DFT results

Task: estimate the HSE06 ΔSCF on r2SCAN geometries result for a Zn atom (with a share of the trapped electrons; neighbours O at 1.97, 2.00 and 2.05 Å; nearest metal In at 2.55 Å; 1.98 Å from the defect) at an O vacancy with one H 4.0 Å away (charge -1; as H on metal; the missing O was bonded to 4 Zn; the metals nearest to the vacant site are In at 1.9 Å, Zn at 2.0 Å, Zn at 2.0 Å, Zn at 2.0 Å and In at 3.2 Å) in amorphous indium-zinc oxide (1:5 In:Zn) (remark: not checked against measurements; a learned potential made the glass; it may ionize in a larger cell; metals trap two of the electrons, and in HSE06 such forms are almost never as stable as charge +1; without the cell's charged background, about 0.2 eV higher per unit of positive charge).
Answer: Zn 2p binding energy relative to the average for zinc in the defect-free film -0.21 eV

Q: What does HSE06 ΔSCF on r2SCAN geometries give for a Zn atom (with a share of the trapped electrons; neighbours O at 2.10, 2.13, 2.15 and 2.27 Å; nearest metal Ga at 2.61 Å; 1.92 Å from the defect) at an O vacancy (charge 0; the missing O was bonded to 2 Ga and 1 Zn; nearest metals Ga at 1.3 Å, Zn at 1.9 Å, Ga at 2.7 Å, Zn at 2.8 Å and In at 3.4 Å) in amorphous In-Ga-Zn oxide (In:Ga:Zn = 2:1:2) (remark: not checked against measurements; a learned potential made the glass; includes a lasting rearrangement of the glass)?
A: The Zn 2p binding energy relative to the average for zinc in the defect-free film is -0.19 eV.

Task: estimate the r2SCAN ΔSCF result for a Zn atom (neighbours O at 1.91, 1.91 and 2.01 Å; H at 1.70 Å; nearest metal In at 2.97 Å; 1.7 Å from the defect) at interstitial H (charge -1; as H on metal; nearest metals Zn at 1.7 Å, In at 1.9 Å, In at 2.2 Å, In at 2.8 Å and In at 3.2 Å) in amorphous phase of In-Ga-Zn-O with 3:1:2 cation stoichiometry (remark: not checked against measurements; a learned potential made the glass; usually not the lowest form at this charge; without the cell's charged background, about 0.2 eV higher per unit of positive charge).
Answer: Zn 2p binding energy relative to the average for zinc in the defect-free film 0.24 eV

Q: What does HSE06 ΔSCF on r2SCAN geometries give for a Zn atom (neighbours O at 1.95, 1.97, 2.06 and 2.08 Å; nearest metal Ga at 3.05 Å; 3.1 Å from the defect) at an O vacancy (charge +2; the missing O was bonded to 1 In, 1 Ga and 1 Zn; nearest metals Ga at 2.0 Å, Zn at 2.3 Å, In at 2.8 Å, Ga at 3.1 Å and Zn at 3.1 Å) in amorphous phase of In-Ga-Zn-O with 1:4:1 cation stoichiometry (remark: not checked against measurements; a learned potential made the glass; includes a lasting rearrangement of the glass; without the cell's charged background, about 0.2 eV higher per unit of positive charge)?
A: The Zn 2p binding energy relative to the average for zinc in the defect-free film is 0.53 eV.

Task: estimate the HSE06 ΔSCF result for a Zn atom (bonded to 3 O at 1.90 to 2.11 Å and 1 N at 1.96 Å; bonded to the added N; 1.3 Å into the amorphous InGaZnO4 from the interface) at an O vacancy with added N (charge +1; 2.2 Å into the amorphous InGaZnO4 from the interface) in a stack of model 2 of an amorphous SiO2 film on amorphous InGaZnO4 (remark: atoms' shifts narrowly missed their lab check; one small model of the interface; includes a wider rearrangement of the stack; atoms move off their sites).
Answer: Zn 2p core-level shift with respect to the mean binding energy in the interior of a-InGaZnO4 without the defect 0.55 eV

Q: What does r2SCAN ΔSCF give for a Zn atom (with a share of the trapped electrons; neighbours O at 1.85 and 2.33 Å; nearest metal Ga at 2.40 Å; 2.17 Å from the defect) at an O vacancy holding one H (charge -1; as H on metal; the missing O was bonded to 2 Ga and 1 Zn; nearest metals Ga at 1.7 Å, Ga at 2.0 Å, Zn at 2.2 Å, Ga at 3.6 Å and Ga at 3.6 Å) in amorphous gallium-zinc oxide (1:1 Ga:Zn) (remark: not checked against measurements; a learned potential made the glass; metals trap two of the electrons; without the cell's charged background, about 0.2 eV higher per unit of positive charge)?
A: The Zn 2p binding energy relative to the average for zinc in the defect-free film is 0.38 eV.

Task: estimate the r2SCAN ΔSCF result for a Zn atom (with a share of the trapped electrons; neighbours O at 1.95, 1.98 and 2.05 Å; nearest metal In at 2.64 Å; 1.61 Å from the defect) at an O vacancy (charge 0; the missing O was bonded to 3 In and 1 Zn; nearest metals Zn at 1.6 Å, In at 2.0 Å, In at 2.0 Å, In at 2.9 Å and In at 3.1 Å) in amorphous In-Zn oxide (In:Zn = 1:1) (remark: not checked against measurements; a learned potential made the glass).
Answer: Zn 2p binding energy relative to the average for zinc in the defect-free film 0.34 eV

Q: What does HSE06 ΔSCF on r2SCAN geometries give for the nearest metal to an H on metal at an O vacancy holding one H (charge +1) in amorphous indium-zinc oxide (2:1 In:Zn) (remark: not checked against measurements; a learned potential made the glass; without the cell's charged background, about 0.2 eV higher per unit of positive charge; some sites include a lasting rearrangement of the glass)?
A: The Zn 2p ⟨ΔEb⟩ over 7 Zn sites (zero at the mean Zn binding energy of the film without defects) is 0.37 eV, the ΔEB(Zn 2p) relative to the Zn average in the defect-free film (minimum of 7 Zn sites) is -0.01 eV and the Zn 2p BE shift vs. the defect-free film's Zn mean (highest of 7 sites occupied by Zn) is 0.87 eV.

Task: estimate the HSE06 ΔSCF on r2SCAN geometries result for a Zn atom (neighbours O at 1.92, 2.01 and 2.02 Å; H at 1.74 Å; nearest metal Zn at 2.60 Å; 1.74 Å from the defect) at an O vacancy holding one H (charge -1; as H on metal; the missing O was bonded to 1 Ga and 3 Zn; nearest metals Zn at 1.3 Å, Ga at 1.7 Å, Zn at 2.0 Å, Zn at 2.1 Å and Zn at 3.2 Å) in amorphous gallium-zinc oxide (1:2 Ga:Zn) (remark: not checked against measurements; a learned potential made the glass; it may ionize in a larger cell; metals trap two of the electrons, and in HSE06 such forms are almost never as stable as charge +1; without the cell's charged background, about 0.2 eV higher per unit of positive charge).
Answer: Zn 2p binding energy relative to the average for zinc in the defect-free film -0.22 eV

Task: estimate the LAK ΔSCF on r2SCAN geometries result for a Zn atom (neighbours O at 1.83, 1.88 and 1.90 Å; nearest metal Zn at 2.90 Å; 2.32 Å from the defect) at an O vacancy (charge +2; the missing O was bonded to 4 Zn; nearest metals Zn at 1.9 Å, Zn at 2.0 Å, Zn at 2.3 Å, Zn at 2.4 Å and Ga at 2.9 Å) in amorphous gallium-zinc oxide (1:5 Ga:Zn) (remark: not checked against measurements; a learned potential made the glass; without the cell's charged background, about 0.2 eV higher per unit of positive charge).
Answer: Zn 2p binding energy relative to the average for zinc in the defect-free film 0.90 eV